## amorphous InGaZnO4 with 6.9 OH per nm², surface Ga atom (bonded to 4 O, and to Cl of the adsorbate; 2.0 Å below the adsorbate-free surface's top heavy atom) beside reacted TaCl5 (split into Cl4Ta (on In and O) and Cl (on Ga)), coverage 0.86 per nm²
r2SCAN+rVV10 results
remark: one small patch, and a learned potential made the glass; the surface is metastable, as it has a lower form; other products may be lower
minimum bond distance r_min(Ga–O): 1.87 Å
length of the longest gallium–oxygen bond: 2.01 Å
r(Ga_surf–Cl_ads): 2.29 Å

## the intrinsic stacking fault on (111) in a random fcc Cu0.75Ni0.25 alloy, without segregation
DFT-r2SCAN results
remark: rough
expansion normal to the fault plane: 0.01 Å

## reaction cyclo[CH2CH2CH2CH2CH]* → cyclo[CH2CH2CH2CHCH]* + H* on Si-terminated C49-TiSi2(021) (axes a < c < b)
rev-vdW-DF2 results
remark: not checked against measurements
reaction energy at infinite separation of the adsorbed species: 0.15 eV

## pair of neutral O and Ag atoms in vacuum, lowest electronic state found, positive if the Ag end is positive
scalar-relativistic r2SCAN results
dipole moment function μ(R) at R = 1.8 Å: 4.13 D

## W 3-mer on clean Si(100) reconstructed p(2×2) with buckled dimers, lowest form found, unreacted with the surface
DFT-PBEsol results
remark: the same calculation in r2SCAN+rVV10 missed its lab check; may include a change of the surface itself; an atom lies within the surface; a cluster reacted with the surface in this method; the flat form isn't level
binding energy per atom relative to isolated adatoms (positive = bound): 0.54 eV

## Ir (space group Fm-3m), under a constant hydrostatic pressure of 4 GPa, in shear on (111) along [11-2], other stresses relaxed, stress and strain counted from the hydrostatic state
DFT-r2SCAN results
strain enthalpy at 1.4% shear strain: 1.9 meV per atom
strain enthalpy at 3.5% shear strain: 11.6 meV per atom
strain enthalpy at 7% shear strain: 44.7 meV per atom
strain enthalpy at 10.5% shear strain: 95.0 meV per atom

## reaction Ti(C6H6)2(g) + 2 Al(CH3)2Cl(g) + 39/2 H2(g) → TiAl(s) + Al(CH3)Cl2(g) + 15 CH4(g)
CCSD(T) with measured sublimation enthalpies and rev-vdW-DF2's formation energy of the solid results
enthalpy change of the reaction at 298 K: -13.42 eV

## a-SiO2 (4.1 OH/nm²), etch step (*O)SiF3 + CH3F(g) → *OCH3 + SiF4(g) (CH3F breaking the last Si-O back bond; once the site has reacted with 2 HF), at the Si that starts bonded to F at 1.56, F at 1.57, F at 1.57 and O at 1.60 Å, whose 1.60 Å bond breaks, 1.45 nm² cell
transition-state theory on HSE06-D3(BJ)//r2SCAN+rVV10 with a ωB97M-V cluster correction results
remark: r2SCAN+rVV10 missed its lab check on barriers; one patch of a glass that a learned potential made; one site of one small amorphous model; the surface is metastable, as it has a lower form
log10 of the elementary-step rate per free surface site in s⁻¹ from the gas at p = 1 Torr and T = 25 °C: -31.5
log10 of the elementary-step rate per free surface site in s⁻¹ from the gas at p = 1 Torr and T = 250 °C: -17.3
log10 of the elementary-step rate per free surface site in s⁻¹ from the gas at p = 1 Torr and T = 600 °C: -9.5
decadic logarithm of the barrier-crossing rate constant in s⁻¹ from the adsorbed state at 25 °C: -26.8
decadic logarithm of the barrier-crossing rate constant in s⁻¹ from the adsorbed state at 250 °C: -10.5
decadic logarithm of the barrier-crossing rate constant in s⁻¹ from the adsorbed state at 600 °C: -1.8

## removal of one neutral hydrogen atom from gaseous IrHCl3⁻ to leave IrCl3⁻
ωB97M-V//ωB97X-D3(BJ) results
remark: not checked against measurements; a ground state's spin is unsure
D(0 K): 2.64 eV

## zinc-blende gallium(III) phosphide (space group #216), pair made of the H interstitial and a vacant P site, in its lowest form at each charge
DD-r2SCAN results
remark: not checked against measurements
defect relaxation volume for q = 0: -12.1 Å3
lowest (most negative or least positive) strain derivative of the formation energy among defect orientations, (001) biaxial tension, q = 0: -8 meV/%
biaxial strain coefficient of the defect formation energy ((001) plane, tensile positive), highest value over all orientations, charge state 0: 251 meV/%
dE_f/dε for uniaxial stress ∥ [110] (ε > 0 in tension, q = 0, min. over orientations): -4 meV/%
rate of change of the formation energy with uniaxial-stress tensile strain along [110], q = 0, highest value over orientations: 140 meV/%

## ZrO2 with the monoclinic P21/c crystal structure, clamped to the polar phase's (011) plane at +3% biaxial strain, in its own lowest orientation
DFT-r2SCAN results
remark: not checked against measurements
average low-frequency dielectric constant at constant strain: 22.7
static permittivity normal to the film (at fixed strain, with its long axis at about 45° to the film's normal, its twofold axis in the film's plane and the normal within its obtuse angle): 23.2
mean optical dielectric constant: 5.07
minimum principal static dielectric constant (clamped, constant strain): 19.1
median principal value of the static relative permittivity tensor, constant strain: 24.2
maximum principal value of the clamped static dielectric tensor (constant strain): 24.8

## ordered In0.125Al0.875N (space group #8), Si at the N position, an ordered alloy, on the 2a site with 4 Al neighbours at a mean 1.94 Å
DD-RSH-CAM results
nearest-neighbour Si–Al distance, charge state -1: 2.26 Å
distance of the Si atom from the lattice site, charge -1: 0.08 Å

## aqueous cleavage of the Ti-O bond of Ti(OH)3-OSi(OH)3 (a cluster model of a silicate of Ti) by water, 3 further explicit waters, in pure water, hydrolysis
r2SCAN-D4/SMD//B3LYP-D4 results
remark: this method missed its lab check; includes the metal's uptake of water; the metal may hold too few waters; forms with a further bridge, which can be much lower, were left out
Gibbs free energy of the reactant complex relative to the separated reactants at 25 °C: -8.4 kJ/mol
Gibbs energy of activation Δ‡G from separated reactants (titanium–oxygen bond cleavage, T = 25 °C): 21.0 kJ/mol
relative Gibbs energy of the post-reaction complex (25 °C, separated reactants as zero): 10.7 kJ/mol

## reaction Al(CH2CHCH2)(N(CH3)2)* → Al(N(CH3)2)* + CH2CHCH2* on Al/Rh-terminated RhAl(110)
harmonic transition-state theory on optB88-vdW//rev-vdW-DF2 results
remark: the same calculation in rev-vdW-DF2 missed its lab check on barriers
200 °C forward rate constant, log10(k/s⁻¹): 6.6
300 °C forward rate constant, log10(k/s⁻¹): 8.0
400 °C forward rate constant, log10(k/s⁻¹): 8.9
lg(k_rev/s⁻¹) at 300 °C, site-normalised, unit coverages: 6.5

## initially bare MgO(100), after replacing 2.8 O per nm² by 2 F each, 1.41 nm² cell
RPBE//r2SCAN+rVV10 results
remark: a rebuilt layer, which a real surface needn't reach
ΔE_vac vs. the unmodified surface (referenced to the potential deep in the slab): 0.91 eV

## an O vacancy near the interface of orthorhombic Hf0.5Zr0.5O2(100) on amorphous SiO2, 3.0 Å into the orthorhombic Hf0.5Zr0.5O2 from interface 2, at a site bonded to 2 Hf + 1 Zr
DFT-HSE06 results
remark: one site in one model
integrated spin density in charge state 0: 0.00 μ_B
minimum Hf-Zr distance across the vacancy (q = 0): 3.47 Å